Calculated properties

Crystal; Symmetry; System; Method; Remark; (+1/0) thermodynamic transition level above the valence band edge [eV]; Pressure coefficient of the (+1/0) transition level relative to the valence band maximum [meV/GPa]; Pressure coefficient of E_C − ε(+1/0) [meV/GPa]
4H-SiC; P63mc; Mg on Si's site next to a vacancy of C, in its lowest form at each charge; DD-r2SCAN; "its two charges lie on unlike sites or axes; not checked against measurements"; 0.52; 0; 3